Simulation summary

Task: estimate the DFT (r2SCAN) result for SiPN3 in Cc.
Answer: ρ 2.99 g/cm3, E_hull (compound itself excluded from the hull) 8 meV/atom and cohesive energy (E_coh) 5.30 eV per atom

Task: estimate the DFT (r2SCAN) result for Pt3Ge4 in R-3m.
Answer: ρ 11.77 g/cm3, E_hull (compound itself excluded from the hull) 54 meV/atom, cohesive energy (E_coh) 5.02 eV per atom and density of states at the Fermi energy 0.29 per eV per atom

Task: estimate the DFT (r2SCAN) result for Mn7GaN2 in P4/mmm.
Answer: ρ 6.43 g/cm3, E_hull (compound itself excluded from the hull) 3 meV/atom, cohesive energy (E_coh) 3.86 eV per atom and density of states at the Fermi energy 0.45 per eV per atom

Task: estimate the DFT (r2SCAN) result for Li2BaTe2 in I4/mmm.
Answer: ρ 4.70 g/cm3, E_hull (compound itself excluded from the hull) 39 meV/atom and cohesive energy (E_coh) 3.47 eV per atom

Task: estimate the DFT (r2SCAN) result for ScNi4Zn in F-43m.
Answer: ρ 7.66 g/cm3, E_hull (compound itself excluded from the hull) -31 meV/atom, cohesive energy (E_coh) 4.40 eV per atom and density of states at the Fermi energy 0.59 per eV per atom

Task: estimate the r2SCAN+D4 result for Th2PI2 in P-3m1.
Answer: ρ 7.44 g/cm3, E_hull (compound itself excluded from the hull) -91 meV/atom and density of states at the Fermi energy 0.49 per eV per atom

Q: What does DFT (r2SCAN) give for Fe3Rh in P6_3/mmc?
A: The ρ is 8.72 g/cm3, the E_hull (compound itself excluded from the hull) is 175 meV/atom, the cohesive energy (E_coh) is 4.85 eV per atom and the density of states at the Fermi energy is 0.61 per eV per atom.

Q: What does DFT (PBEsol) give for TaNb8 in I4/mmm?
A: The ρ is 9.71 g/cm3, the E_hull (compound itself excluded from the hull) is 2 meV/atom and the density of states at the Fermi energy is 1.46 per eV per atom.

Task: estimate the DFT (PBEsol) result for Hf2IrN2 in I4/mmm.
Answer: ρ 15.79 g/cm3, E_hull (compound itself excluded from the hull) 18 meV/atom and density of states at the Fermi energy 0.31 per eV per atom

Task: estimate the DFT (r2SCAN) result for MnPd2 in Cmmm.
Answer: ρ 9.99 g/cm3, E_hull (compound itself excluded from the hull) 20 meV/atom, cohesive energy (E_coh) 4.24 eV per atom and density of states at the Fermi energy 0.33 per eV per atom

Task: estimate the DFT (r2SCAN) result for HfFe6Ge6 in P6/mmm.
Answer: ρ 8.78 g/cm3, E_hull (compound itself excluded from the hull) -7 meV/atom, cohesive energy (E_coh) 4.61 eV per atom and density of states at the Fermi energy 0.22 per eV per atom

Task: estimate the r2SCAN+rVV10 result for Sr4CoO6 in R-3c.
Answer: ρ 5.47 g/cm3 and cohesive energy (E_coh) 5.28 eV per atom

Q: What does DFT (r2SCAN) give for Ba3RuO6 in P2_1/c?
A: The ρ is 6.06 g/cm3, the E_hull (compound itself excluded from the hull) is 57 meV/atom and the cohesive energy (E_coh) is 5.21 eV per atom.

Q: What does DFT (r2SCAN) give for CeRh2GeSi in I4mm?
A: The ρ is 8.46 g/cm3, the E_hull (compound itself excluded from the hull) is -5 meV/atom, the cohesive energy (E_coh) is 5.71 eV per atom and the density of states at the Fermi energy is 0.65 per eV per atom.

Q: What does r2SCAN+rVV10 give for Cd5Al2Te8 in I-4m2?
A: The ρ is 5.44 g/cm3, the E_hull (compound itself excluded from the hull) is 15 meV/atom and the cohesive energy (E_coh) is 2.80 eV per atom.

Task: estimate the DFT (r2SCAN) result for La2Ni3Rh in R-3m.
Answer: ρ 9.16 g/cm3, E_hull (compound itself excluded from the hull) 42 meV/atom, cohesive energy (E_coh) 4.95 eV per atom and density of states at the Fermi energy 0.67 per eV per atom

Q: What does r2SCAN+rVV10 give for CrB-type SrSi in Cmcm?
A: The ρ is 3.51 g/cm3, the E_hull (compound itself excluded from the hull) is -50 meV/atom, the cohesive energy (E_coh) is 3.95 eV per atom and the density of states at the Fermi energy is 0.29 per eV per atom.
When it is measured, the density is 3.39 g/cm³ (CrB type (CaSi isotype), single crystal).

Task: estimate the DFT (r2SCAN) result for ZrIrZn in Cmcm.
Answer: ρ 11.33 g/cm3, E_hull (compound itself excluded from the hull) -118 meV/atom, cohesive energy (E_coh) 5.57 eV per atom and density of states at the Fermi energy 0.37 per eV per atom

Task: estimate the r2SCANh result for LiBa16Cu15O24 in Cm (without spin polarization).
Answer: ρ 5.00 g/cm3

Q: What does DFT (r2SCAN) give for Rh6Pd5 in P-1?
A: The ρ is 12.16 g/cm3, the E_hull (compound itself excluded from the hull) is 90 meV/atom, the cohesive energy (E_coh) is 4.74 eV per atom and the density of states at the Fermi energy is 1.59 per eV per atom.

Task: estimate the r2SCAN+rVV10 result for BiVO4 in Pbcn.
Answer: ρ 6.85 g/cm3, E_hull (compound itself excluded from the hull) 14 meV/atom and cohesive energy (E_coh) 5.31 eV per atom
Experiment gives it a density of 6.69 g/cm³ (pucherite).

Q: What does r2SCAN+rVV10 give for UVC2 in Pnma?
A: The ρ is 11.01 g/cm3, the E_hull (compound itself excluded from the hull) is -38 meV/atom, the cohesive energy (E_coh) is 7.08 eV per atom and the density of states at the Fermi energy is 0.78 per eV per atom.

Task: estimate the r2SCAN+rVV10 result for Mn5Ge in Cmmm.
Answer: ρ 7.04 g/cm3, E_hull (compound itself excluded from the hull) 19 meV/atom, cohesive energy (E_coh) 3.67 eV per atom and density of states at the Fermi energy 0.56 per eV per atom

Q: What does DFT (PBEsol) give for Ta5W in C2/m?
A: The ρ is 17.45 g/cm3, the E_hull (compound itself excluded from the hull) is 6 meV/atom and the density of states at the Fermi energy is 1.08 per eV per atom.

Q: What does DFT (r2SCAN) give for 2H-CuScO2?
A: The ρ is 4.59 g/cm3, the E_hull (compound itself excluded from the hull) is 12 meV/atom and the cohesive energy (E_coh) is 5.99 eV per atom.

Q: What does r2SCAN+rVV10 give for ordered HgTe0.25Se0.75 in I-42m?
A: The ρ is 7.98 g/cm3, the E_hull (compound itself excluded from the hull) is 24 meV/atom, the cohesive energy (E_coh) is 1.90 eV per atom and the density of states at the Fermi energy is 0.01 per eV per atom.

Q: What does r2SCAN+U give for RbYMnWO6 in P2_1?
A: The ρ is 5.97 g/cm3 and the E_hull (compound itself excluded from the hull) is 27 meV/atom.

Task: estimate the DFT (r2SCAN) result for Ti4CuN2 in R-3m.
Answer: ρ 5.43 g/cm3, E_hull (compound itself excluded from the hull) 70 meV/atom, cohesive energy (E_coh) 5.78 eV per atom and density of states at the Fermi energy 0.58 per eV per atom

Q: What does DFT (r2SCAN) give for SrPt2 in Fd-3m?
A: The ρ is 13.27 g/cm3, the E_hull (compound itself excluded from the hull) is -74 meV/atom, the cohesive energy (E_coh) is 5.33 eV per atom and the density of states at the Fermi energy is 0.67 per eV per atom.
As measured, SrPt2 (Fd-3m) has a density of 13.65 g/cm³ (Cu2Mg type (C15)).

Task: estimate the r2SCAN+rVV10 result for 1T-NbS2 in P-3m1.
Answer: ρ 4.47 g/cm3, E_hull (compound itself excluded from the hull) 43 meV/atom, cohesive energy (E_coh) 5.49 eV per atom and density of states at the Fermi energy 0.64 per eV per atom
Experimentally, NbS2 (phase not stated) has a cohesive energy of 5.68 eV per atom. Experimentally, NbS2 (rhombohedral, R3m) has a density of 4.4 g/cm³ (298 K).

Q: What does DFT (r2SCAN) give for Zr10Al3Sb3 in Fmm2?
A: The ρ is 6.51 g/cm3, the cohesive energy (E_coh) is 5.25 eV per atom and the density of states at the Fermi energy is 0.60 per eV per atom.

Q: What does DFT (r2SCAN) give for Ti3P-type La3Ge in P4_2/n?
A: The ρ is 6.28 g/cm3, the E_hull (compound itself excluded from the hull) is 11 meV/atom, the cohesive energy (E_coh) is 4.49 eV per atom and the density of states at the Fermi energy is 0.76 per eV per atom.